DFT results

a freestanding (001)-oriented ZrO₂ thin film 6 cation layers thick, cut from the ferroelectric orthorhombic Pca2_1 phase (1×2 slab, polar c axis, OH⁻ and H⁺ adsorbed on the positive and negative faces respectively, 2 of each per 53 Å² cell) was studied in one-shot HSE06 on r2SCAN+rVV10 orbitals and geometries (remark: not checked against measurements; sensitive to the arrangement of H; the k-mesh can miss a band edge), where its ionisation energy of the positively polarised face equals 7.55 eV, its ionisation energy at the polarisation's negative face equals 6.64 eV, its χ (P⁺ surface) equals 2.22 eV, its electron affinity χ of the negatively poled surface equals 1.30 eV and its calculated band-gap energy (counting any surface states) equals 5.34 eV.

a suspended 6-cation-layer-thick membrane cut parallel to the (101) plane of polar orthorhombic HfO₂ (Pmn2_1) (indexed on a 3.4 × 5.1 × 3.8 Å cell, 1×2 cell, with 1 × (O²⁻ added on the positive face and O²⁻ taken off on the negative face) per 52 Å² cell) was studied in HSE06 on r2SCAN+rVV10 geometries (remark: this method missed its lab check; it may have no barrier to the lower form; only metastable; the k-mesh can miss a band edge), where its IP (bulk VBM, P⁺ surface) equals 9.65 eV and its ionisation energy from the bulk band edge (polarisation's negative face) equals 9.01 eV.

a free-standing (001) film of 6 cation layers cut from monoclinic (P21/c) Hf0.5Zr0.5O2 (Hf and Zr in alternate planes, at +1.5% biaxial strain, bare) was studied in HSE06 on r2SCAN+rVV10 geometries (remark: this method missed its lab check; the k-mesh can miss a band edge), where its ionisation potential from the bulk valence band maximum at the higher-vacuum-level face equals 8.32 eV and its E_vac − E_VBM(bulk) on the side with the lower vacuum level equals 8.24 eV.